DFT results

α-quartz silica, carbon–arsenic complex (CO–AsSi), total magnetic moment 1 μB for q = 0 and 0 μB for q = -1
functional: HISS
remark: it has rearranged away from the named sites; this method missed its lab check
(0/−) acceptor level above the valence band: 6.06 eV
(0/−) acceptor level below the conduction band: 2.92 eV